Calculated properties

formula & symmetry & method & ΔH$_{f}$ [eV per atom] & measured \\
\hline
CsLu$_{7}$Se$_{11}$ & Cmce & revPBE+D3 & -1.81 & - \\
Na$_{2}$ZnGe$_{2}$S$_{6}$ & Cc & revPBE+D3 & -0.77 & - \\
CsCl-type cesium auride & Pm$\bar{3}$m & r2SCAN+rVV10 & -0.32 & - \\
barium hexaboride & Pm$\bar{3}$m & r2SCAN+D3 & -0.51 & formation enthalpy = -79.6 kcal/mol (298 K) \\
thallium cadmium sulfate & P2$_{1}$3 & r2SCAN+D4 & -1.53 & - \\
rutile iron(II) fluoride & P4$_{2}$/mnm & DFT (PBEsol) & -1.86 & formation enthalpy = -706 kJ/mol (298 K) \\
SrBi$_{2}$O$_{6}$ & P$\bar{3}$1m & hybrid DFT (HSE06) & -1.31 & - \\
B20 manganese monosilicide & - & DFT (PBE) & -0.45 & formation enthalpy = -58.8 kJ/mol (298 K) \\